Computed values

L12 Al3Sc (space group Pm-3m), Zr on Al's site
functional: DFT (PBEsol)
remark: not checked against measurements
change in formation energy at a hydrostatic volume change of -1.5%: 112 meV
change in formation energy at a hydrostatic volume change of +1.5%: -108 meV
change in formation energy at -2% biaxial strain in the (001) plane in the most favourable orientation: 149 meV
change in formation energy at +2% biaxial strain in the (001) plane in the most favourable orientation: -277 meV
change in formation energy at -1% strain under uniaxial stress along [100] in the most favourable orientation: 30 meV
change in formation energy at +1% strain under uniaxial stress along [100] in the most favourable orientation: -77 meV

beta-silicon nitride, As on the Si site, lowest-energy structure taken separately for each charge
functional: hybrid DFT (HSE06)
remark: not checked against measurements
change in formation energy at a hydrostatic volume change of -1.5% (charge -3, Fermi level at the valence band top): 210 meV
change in formation energy at a hydrostatic volume change of +1.5% (charge -3, Fermi level at the valence band top): -232 meV
change in formation energy at -2% biaxial strain in the (001) plane (charge -3, Fermi level at the valence band top): 385 meV
change in formation energy at +2% biaxial strain in the (001) plane (charge -3, Fermi level at the valence band top): -543 meV
change in formation energy at -1% strain under uniaxial stress along [100] in the most favourable orientation (charge -3, Fermi level at the valence band top): 10 meV
change in formation energy at +1% strain under uniaxial stress along [100] in the most favourable orientation (charge -3, Fermi level at the valence band top): -138 meV

monoclinic hafnia (space group P2_1/c, monoclinic), F on the O site neighboring a F interstitial defect, lowest-energy structure taken separately for each charge
functional: hybrid DFT (HSE06)
remark: the supercell may bias an open shell's anisotropy; not checked against measurements
change in formation energy at a hydrostatic volume change of -1.5% (charge -1, Fermi level at the valence band top): 79 meV
change in formation energy at a hydrostatic volume change of +1.5% (charge -1, Fermi level at the valence band top): -53 meV
change in formation energy at -2% biaxial strain in the (001) plane (charge -1, Fermi level at the valence band top): 108 meV
change in formation energy at +2% biaxial strain in the (001) plane (charge -1, Fermi level at the valence band top): -112 meV
change in formation energy at -1% strain under uniaxial stress along [100] (charge -1, Fermi level at the valence band top): 28 meV
change in formation energy at +1% strain under uniaxial stress along [100] (charge -1, Fermi level at the valence band top): -35 meV

fcc copper, substitutional Mo impurity
functional: DFT (PBEsol)
remark: this method missed its lab check
change in formation energy at a hydrostatic volume change of -1.5%: 88 meV
change in formation energy at a hydrostatic volume change of +1.5%: -82 meV
change in formation energy at -2% biaxial strain in the (111) plane: 142 meV
change in formation energy at +2% biaxial strain in the (111) plane: -144 meV
change in formation energy at -1% strain under uniaxial stress along [100]: 6 meV
change in formation energy at +1% strain under uniaxial stress along [100]: -14 meV

InGaZnO4 (IGZO) (space group P2/m, monoclinic), Ga on the Zn site neighboring Zn on the Ga site, cation-ordered cell, minimum-energy defect configuration for every charge state
functional: hybrid DFT (HSE06)
remark: the supercell may bias an open shell's anisotropy; not checked against measurements
change in formation energy at a hydrostatic volume change of -1.5% (charge +1, Fermi level at the valence band top): 64 meV
change in formation energy at a hydrostatic volume change of +1.5% (charge +1, Fermi level at the valence band top): -69 meV
change in formation energy at -2% biaxial strain in the (001) plane (charge +1, Fermi level at the valence band top): -131 meV
change in formation energy at +2% biaxial strain in the (001) plane (charge +1, Fermi level at the valence band top): 89 meV
change in formation energy at -1% strain under uniaxial stress along [100] (charge +1, Fermi level at the valence band top): -14 meV
change in formation energy at +1% strain under uniaxial stress along [100] (charge +1, Fermi level at the valence band top): 12 meV

monoclinic ZrO2 (space group P21/c), Cl on O's site next to a vacancy of Zr, in its lowest form at each charge
functional: hybrid DFT (HSE06)
remark: not checked against measurements
change in formation energy at a hydrostatic volume change of -1.5% (charge -3, Fermi level at the valence band top): 162 meV
change in formation energy at a hydrostatic volume change of +1.5% (charge -3, Fermi level at the valence band top): -155 meV
change in formation energy at -2% biaxial strain in the (001) plane (charge -3, Fermi level at the valence band top): 529 meV
change in formation energy at +2% biaxial strain in the (001) plane (charge -3, Fermi level at the valence band top): -473 meV
change in formation energy at -1% strain under uniaxial stress along [100] (charge -3, Fermi level at the valence band top): 127 meV
change in formation energy at +1% strain under uniaxial stress along [100] (charge -3, Fermi level at the valence band top): -138 meV

beta-gallium(III) oxide (space group C2/m, monoclinic), Ge on the Ga site neighboring a Ga vacancy, lowest-energy structure taken separately for each charge
functional: hybrid DFT (HSE06)
remark: not checked against measurements
change in formation energy at a hydrostatic volume change of -1.5% (charge -2, Fermi level at the valence band top): -5 meV
change in formation energy at a hydrostatic volume change of +1.5% (charge -2, Fermi level at the valence band top): -11 meV
change in formation energy at -2% biaxial strain in the (001) plane (charge -2, Fermi level at the valence band top): -286 meV
change in formation energy at +2% biaxial strain in the (001) plane (charge -2, Fermi level at the valence band top): -66 meV
change in formation energy at -1% strain under uniaxial stress along [100] (charge -2, Fermi level at the valence band top): 84 meV
change in formation energy at +1% strain under uniaxial stress along [100] (charge -2, Fermi level at the valence band top): -99 meV

wurtzite aluminum nitride (space group P6_3mc, hexagonal), In on the Al site, lowest-energy structure taken separately for each charge
functional: hybrid DFT (HSE06)
remark: not checked against measurements
change in formation energy at a hydrostatic volume change of -1.5% (charge 0): 177 meV
change in formation energy at a hydrostatic volume change of +1.5% (charge 0): -172 meV
change in formation energy at -2% biaxial strain in the (001) plane (charge 0): 329 meV
change in formation energy at +2% biaxial strain in the (001) plane (charge 0): -321 meV
change in formation energy at -1% strain under uniaxial stress along [100] (charge 0): 58 meV
change in formation energy at +1% strain under uniaxial stress along [100] (charge 0): -59 meV

Ta (tantalum) (space group Im-3m, cubic), substitutional Rh impurity
functional: DFT (PBEsol)
remark: this method missed its lab check
change in formation energy at a hydrostatic volume change of -1.5%: -99 meV
change in formation energy at a hydrostatic volume change of +1.5%: 96 meV
change in formation energy at -2% biaxial strain in the (110) plane: -132 meV
change in formation energy at +2% biaxial strain in the (110) plane: 113 meV
change in formation energy at -1% strain under uniaxial stress along [100]: -17 meV
change in formation energy at +1% strain under uniaxial stress along [100]: 17 meV

theta-tantalum nitride, Mg on the Ta site
functional: DFT (PBEsol)
remark: not checked against measurements
change in formation energy at a hydrostatic volume change of -1.5%: -16 meV
change in formation energy at a hydrostatic volume change of +1.5%: 4 meV
change in formation energy at -2% biaxial strain in the (001) plane: 60 meV
change in formation energy at +2% biaxial strain in the (001) plane: -144 meV
change in formation energy at -1% strain under uniaxial stress along [100]: 20 meV
change in formation energy at +1% strain under uniaxial stress along [100]: -17 meV

diamond cubic Si (space group Fd-3m), Cr on Si's site, in its lowest form at each charge
functional: hybrid DFT (HSE06)
change in formation energy at a hydrostatic volume change of -1.5% (charge 0): 46 meV
change in formation energy at a hydrostatic volume change of +1.5% (charge 0): -47 meV
change in formation energy at -2% biaxial strain in the (001) plane in the most favourable orientation (charge 0): 46 meV
change in formation energy at +2% biaxial strain in the (001) plane in the most favourable orientation (charge 0): -104 meV
change in formation energy at -1% strain under uniaxial stress along [110] in the most favourable orientation (charge 0): 14 meV
change in formation energy at +1% strain under uniaxial stress along [110] in the most favourable orientation (charge 0): -22 meV

rutile GeO2 (space group P42/mnm), Cu on Ge's site, in its lowest form at each charge
functional: hybrid DFT (HSE06)
remark: the supercell may bias an open shell's anisotropy; not checked against measurements
change in formation energy at a hydrostatic volume change of -1.5% (charge 0): 74 meV
change in formation energy at a hydrostatic volume change of +1.5% (charge 0): -75 meV
change in formation energy at -2% biaxial strain in the (001) plane (charge 0): 132 meV
change in formation energy at +2% biaxial strain in the (001) plane (charge 0): -119 meV
change in formation energy at -1% strain under uniaxial stress along [100] (charge 0): 15 meV
change in formation energy at +1% strain under uniaxial stress along [100] (charge 0): -19 meV

bixbyite indium(III) oxide, interstitial O neighboring interstitial O, lowest-energy structure taken separately for each charge
functional: hybrid DFT (HSE06)
remark: the pair may not be bound; not checked against measurements
change in formation energy at a hydrostatic volume change of -1.5% (charge +2, Fermi level at the valence band top): 294 meV
change in formation energy at a hydrostatic volume change of +1.5% (charge +2, Fermi level at the valence band top): -285 meV
change in formation energy at -2% biaxial strain in the (001) plane in the most favourable orientation (charge +2, Fermi level at the valence band top): 302 meV
change in formation energy at +2% biaxial strain in the (001) plane in the most favourable orientation (charge +2, Fermi level at the valence band top): -430 meV
change in formation energy at -1% strain under uniaxial stress along [110] in the most favourable orientation (charge +2, Fermi level at the valence band top): 18 meV
change in formation energy at +1% strain under uniaxial stress along [110] in the most favourable orientation (charge +2, Fermi level at the valence band top): -121 meV

alpha-gallium nitride, Ge on the Ga site neighboring a H interstitial defect, lowest-energy structure taken separately for each charge
functional: hybrid DFT (HSE06)
remark: not checked against measurements
change in formation energy at a hydrostatic volume change of -1.5% (charge 0): 34 meV
change in formation energy at a hydrostatic volume change of +1.5% (charge 0): -33 meV
change in formation energy at -2% biaxial strain in the (001) plane (charge 0): 0 meV
change in formation energy at +2% biaxial strain in the (001) plane (charge 0): -8 meV
change in formation energy at -1% strain under uniaxial stress along [100] in the most favourable orientation (charge 0): -7 meV
change in formation energy at +1% strain under uniaxial stress along [100] in the most favourable orientation (charge 0): -16 meV

4H-silicon carbide (space group P6_3mc, hexagonal), N interstitial defect, lowest-energy structure taken separately for each charge
functional: hybrid DFT (HSE06)
remark: not checked against measurements
change in formation energy at a hydrostatic volume change of -1.5% (charge +1, Fermi level at the valence band top): 229 meV
change in formation energy at a hydrostatic volume change of +1.5% (charge +1, Fermi level at the valence band top): -221 meV
change in formation energy at -2% biaxial strain in the (001) plane (charge +1, Fermi level at the valence band top): 628 meV
change in formation energy at +2% biaxial strain in the (001) plane (charge +1, Fermi level at the valence band top): -500 meV
change in formation energy at -1% strain under uniaxial stress along [100] in the most favourable orientation (charge +1, Fermi level at the valence band top): 92 meV
change in formation energy at +1% strain under uniaxial stress along [100] in the most favourable orientation (charge +1, Fermi level at the valence band top): -155 meV

B31 nickel monosilicide, Au on the Ni site
functional: DFT (PBEsol)
remark: not checked against measurements
change in formation energy at a hydrostatic volume change of -1.5%: 163 meV
change in formation energy at a hydrostatic volume change of +1.5%: -156 meV
change in formation energy at -2% biaxial strain in the (001) plane: 279 meV
change in formation energy at +2% biaxial strain in the (001) plane: -238 meV
change in formation energy at -1% strain under uniaxial stress along [100]: 36 meV
change in formation energy at +1% strain under uniaxial stress along [100]: -35 meV

zinc-blende SiGe (space group F-43m), vacancy of Si next to interstitial H, an ordered alloy, in its lowest form at each charge
functional: hybrid DFT (HSE06)
remark: not checked against measurements
change in formation energy at a hydrostatic volume change of -1.5% (charge 0): -63 meV
change in formation energy at a hydrostatic volume change of +1.5% (charge 0): 43 meV
change in formation energy at -2% biaxial strain in the (001) plane in the most favourable orientation (charge 0): -380 meV
change in formation energy at +2% biaxial strain in the (001) plane in the most favourable orientation (charge 0): -60 meV
change in formation energy at -1% strain under uniaxial stress along [110] in the most favourable orientation (charge 0): -160 meV
change in formation energy at +1% strain under uniaxial stress along [110] in the most favourable orientation (charge 0): -25 meV

zinc-blende boron arsenide, Co on the B site, lowest-energy structure taken separately for each charge
functional: hybrid DFT (HSE06)
remark: not checked against measurements
change in formation energy at a hydrostatic volume change of -1.5% (charge 0): 163 meV
change in formation energy at a hydrostatic volume change of +1.5% (charge 0): -160 meV
change in formation energy at -2% biaxial strain in the (001) plane in the most favourable orientation (charge 0): 212 meV
change in formation energy at +2% biaxial strain in the (001) plane in the most favourable orientation (charge 0): -500 meV
change in formation energy at +1% strain under uniaxial stress along [110] in the most favourable orientation (charge 0): -123 meV

B2 ruthenium aluminide (space group Pm-3m, cubic), Ta on the Ru site
functional: DFT (PBEsol)
remark: not checked against measurements
change in formation energy at a hydrostatic volume change of -1.5%: 143 meV
change in formation energy at a hydrostatic volume change of +1.5%: -140 meV
change in formation energy at -2% biaxial strain in the (001) plane: 189 meV
change in formation energy at +2% biaxial strain in the (001) plane: -202 meV
change in formation energy at -1% strain under uniaxial stress along [100]: 32 meV
change in formation energy at +1% strain under uniaxial stress along [100]: -35 meV

α-quartz silica (space group P3_221, trigonal), Cu on the Si site, lowest-energy structure taken separately for each charge
functional: hybrid DFT (HSE06)
remark: the supercell may bias an open shell's anisotropy; not checked against measurements
change in formation energy at a hydrostatic volume change of -1.5% (charge 0): 2 meV
change in formation energy at a hydrostatic volume change of +1.5% (charge 0): 1 meV
change in formation energy at -2% biaxial strain in the (001) plane (charge 0): 3 meV
change in formation energy at +2% biaxial strain in the (001) plane (charge 0): -11 meV
change in formation energy at -1% strain under uniaxial stress along [100] in the most favourable orientation (charge 0): -4 meV
change in formation energy at +1% strain under uniaxial stress along [100] in the most favourable orientation (charge 0): -6 meV

hexagonal lanthana, Si on the La site, lowest-energy structure taken separately for each charge
functional: hybrid DFT (HSE06)
remark: not checked against measurements
change in formation energy at a hydrostatic volume change of -1.5% (charge -1, Fermi level at the valence band top): 51 meV
change in formation energy at a hydrostatic volume change of +1.5% (charge -1, Fermi level at the valence band top): -74 meV
change in formation energy at -2% biaxial strain in the (001) plane (charge -1, Fermi level at the valence band top): -49 meV
change in formation energy at +2% biaxial strain in the (001) plane (charge -1, Fermi level at the valence band top): -251 meV
change in formation energy at -1% strain under uniaxial stress along [100] in the most favourable orientation (charge -1, Fermi level at the valence band top): -49 meV
change in formation energy at +1% strain under uniaxial stress along [100] in the most favourable orientation (charge -1, Fermi level at the valence band top): -37 meV

C (space group Fd-3m), N on C's site, in its lowest form at each charge
functional: hybrid DFT (HSE06)
change in formation energy at a hydrostatic volume change of -1.5% (charge -1, Fermi level at the valence band top): 104 meV
change in formation energy at a hydrostatic volume change of +1.5% (charge -1, Fermi level at the valence band top): -103 meV
change in formation energy at -2% biaxial strain in the (001) plane in the most favourable orientation (charge -1, Fermi level at the valence band top): 65 meV
change in formation energy at +2% biaxial strain in the (001) plane in the most favourable orientation (charge -1, Fermi level at the valence band top): -530 meV
change in formation energy at -1% strain under uniaxial stress along [110] in the most favourable orientation (charge -1, Fermi level at the valence band top): -109 meV
change in formation energy at +1% strain under uniaxial stress along [110] in the most favourable orientation (charge -1, Fermi level at the valence band top): -247 meV

corundum (aluminum oxide), C on the Al site, lowest-energy structure taken separately for each charge
functional: hybrid DFT (HSE06)
remark: not checked against measurements
change in formation energy at a hydrostatic volume change of -1.5% (charge -1, Fermi level at the valence band top): 36 meV
change in formation energy at a hydrostatic volume change of +1.5% (charge -1, Fermi level at the valence band top): -47 meV
change in formation energy at -2% biaxial strain in the (001) plane (charge -1, Fermi level at the valence band top): -138 meV
change in formation energy at +2% biaxial strain in the (001) plane (charge -1, Fermi level at the valence band top): -149 meV
change in formation energy at -1% strain under uniaxial stress along [100] (charge -1, Fermi level at the valence band top): -23 meV
change in formation energy at +1% strain under uniaxial stress along [100] (charge -1, Fermi level at the valence band top): -25 meV

ordered Hf0.5Zr0.5O2 (space group Pc, monoclinic), Ga on the Hf site neighboring an O vacancy, ordered phase of the alloy, minimum-energy defect configuration at each q
functional: hybrid DFT (HSE06)
remark: not checked against measurements
change in formation energy at a hydrostatic volume change of -1.5% (charge +1, Fermi level at the valence band top): -71 meV
change in formation energy at a hydrostatic volume change of +1.5% (charge +1, Fermi level at the valence band top): 51 meV
change in formation energy at -2% biaxial strain in the (001) plane (charge +1, Fermi level at the valence band top): -247 meV
change in formation energy at +2% biaxial strain in the (001) plane (charge +1, Fermi level at the valence band top): 84 meV
change in formation energy at -1% strain under uniaxial stress along [100] (charge +1, Fermi level at the valence band top): -27 meV
change in formation energy at +1% strain under uniaxial stress along [100] (charge +1, Fermi level at the valence band top): 9 meV

C54-titanium disilicide, Re on the Ti site
functional: DFT (PBEsol)
remark: not checked against measurements
change in formation energy at a hydrostatic volume change of -1.5%: -73 meV
change in formation energy at a hydrostatic volume change of +1.5%: 73 meV
change in formation energy at -2% biaxial strain in the (001) plane: -180 meV
change in formation energy at +2% biaxial strain in the (001) plane: 148 meV
change in formation energy at -1% strain under uniaxial stress along [100]: -39 meV
change in formation energy at +1% strain under uniaxial stress along [100]: 37 meV

rock-salt magnesium oxide, H interstitial defect, lowest-energy structure taken separately for each charge
functional: hybrid DFT (HSE06)
remark: not checked against measurements
change in formation energy at a hydrostatic volume change of -1.5% (charge +1, Fermi level at the valence band top): 75 meV
change in formation energy at a hydrostatic volume change of +1.5% (charge +1, Fermi level at the valence band top): -74 meV
change in formation energy at -2% biaxial strain in the (001) plane in the most favourable orientation (charge +1, Fermi level at the valence band top): 174 meV
change in formation energy at +2% biaxial strain in the (001) plane in the most favourable orientation (charge +1, Fermi level at the valence band top): -122 meV
change in formation energy at -1% strain under uniaxial stress along [110] in the most favourable orientation (charge +1, Fermi level at the valence band top): 45 meV
change in formation energy at +1% strain under uniaxial stress along [110] in the most favourable orientation (charge +1, Fermi level at the valence band top): -10 meV

zinc-blende gallium phosphide (space group F-43m, cubic), Si on the Ga site neighboring a P vacancy, lowest-energy structure taken separately for each charge
functional: hybrid DFT (HSE06)
remark: not checked against measurements
change in formation energy at a hydrostatic volume change of -1.5% (charge 0): -132 meV
change in formation energy at a hydrostatic volume change of +1.5% (charge 0): 113 meV
change in formation energy at +2% biaxial strain in the (001) plane in the most favourable orientation (charge 0): 47 meV
change in formation energy at -1% strain under uniaxial stress along [110] in the most favourable orientation (charge 0): -178 meV
change in formation energy at +1% strain under uniaxial stress along [110] in the most favourable orientation (charge 0): -19 meV

rock-salt titanium nitride, Au on the Ti site
functional: DFT (PBEsol)
remark: not checked against measurements
change in formation energy at a hydrostatic volume change of -1.5%: 216 meV
change in formation energy at a hydrostatic volume change of +1.5%: -211 meV
change in formation energy at -2% biaxial strain in the (001) plane in the most favourable orientation: 400 meV
change in formation energy at +2% biaxial strain in the (001) plane in the most favourable orientation: -499 meV
change in formation energy at -1% strain under uniaxial stress along [100] in the most favourable orientation: 84 meV
change in formation energy at +1% strain under uniaxial stress along [100] in the most favourable orientation: -110 meV

zinc-blende indium phosphide (space group F-43m, cubic), P vacancy, lowest-energy structure taken separately for each charge
functional: hybrid DFT (HSE06)
change in formation energy at a hydrostatic volume change of -1.5% (charge +1, Fermi level at the valence band top): -59 meV
change in formation energy at a hydrostatic volume change of +1.5% (charge +1, Fermi level at the valence band top): 39 meV
change in formation energy at -2% biaxial strain in the (001) plane in the most favourable orientation (charge +1, Fermi level at the valence band top): -87 meV
change in formation energy at +2% biaxial strain in the (001) plane in the most favourable orientation (charge +1, Fermi level at the valence band top): 120 meV
change in formation energy at -1% strain under uniaxial stress along [110] in the most favourable orientation (charge +1, Fermi level at the valence band top): -22 meV
change in formation energy at +1% strain under uniaxial stress along [110] in the most favourable orientation (charge +1, Fermi level at the valence band top): 19 meV

wurtzite ZnO (space group P63mc), N on O's site next to N on O's site, in its lowest form at each charge
functional: hybrid DFT (HSE06)
remark: not checked against measurements
change in formation energy at a hydrostatic volume change of -1.5% (charge -1, Fermi level at the valence band top): 10 meV
change in formation energy at a hydrostatic volume change of +1.5% (charge -1, Fermi level at the valence band top): -12 meV
change in formation energy at -2% biaxial strain in the (001) plane (charge -1, Fermi level at the valence band top): 48 meV
change in formation energy at +2% biaxial strain in the (001) plane (charge -1, Fermi level at the valence band top): -52 meV
change in formation energy at -1% strain under uniaxial stress along [100] in the most favourable orientation (charge -1, Fermi level at the valence band top): -13 meV
change in formation energy at +1% strain under uniaxial stress along [100] in the most favourable orientation (charge -1, Fermi level at the valence band top): -29 meV

ZB gallium arsenide, B on the As site, lowest-energy structure taken separately for each charge
functional: hybrid DFT (HSE06)
change in formation energy at a hydrostatic volume change of -1.5% (charge 0): -128 meV
change in formation energy at a hydrostatic volume change of +1.5% (charge 0): 120 meV
change in formation energy at -2% biaxial strain in the (001) plane in the most favourable orientation (charge 0): -342 meV
change in formation energy at +2% biaxial strain in the (001) plane in the most favourable orientation (charge 0): 27 meV
change in formation energy at +1% strain under uniaxial stress along [110] in the most favourable orientation (charge 0): 7 meV

fcc Ir (space group Fm-3m), Co on Ir's site
functional: DFT (PBEsol)
remark: this method missed its lab check
change in formation energy at a hydrostatic volume change of -1.5%: -121 meV
change in formation energy at a hydrostatic volume change of +1.5%: 108 meV
change in formation energy at -1% strain under uniaxial stress along [100]: -37 meV
change in formation energy at +1% strain under uniaxial stress along [100]: 29 meV